## CdZnTe2 [R3m]
r2SCAN+rVV10 results
Cd 4d PDOS per atom integrated over occupied states: 10
band center ε_4d − E_VBM of occupied Cd states: -8.42 eV
Zn 3d PDOS per atom integrated over occupied states: 10
band center ε_3d − E_VBM of occupied Zn states: -6.94 eV
Te 5s PDOS per atom integrated over occupied states: 1.9
band center ε_5s − E_VBM of occupied Te states: -11.05 eV